At the PBEsol ΔSCF on r2SCAN+rVV10 geometries level, a Co atom (in C6H5CoO; bonded to 6 C, and to 3 Cu of the surface) of the adsorbed product of the step CoCp(CO)2 → Co(C5H5)(CO)* + CO* on bare Cu(111) (coverage 1.14 per nm²) (remark: its lab check passed, but had no case like this; not fully relaxed in its magnetic state; its calibration, in a metal, may not carry over; the product may have lower forms; less sure for a transition metal in a compound) shows a binding energy of the Co 2p3/2 photoemission line (zero at the Fermi level, calibrated using one measured line) of 778.60 eV.
According to ωB97M-V//ωB97X-D3(BJ), the gas-phase dissociation ScCl3(thf)⁺ → ScCl2(thf)⁺ + Cl (thf: tetrahydrofuran) (remark: not checked against measurements) has an energy change on dissociation at 0 K of 1.27 eV.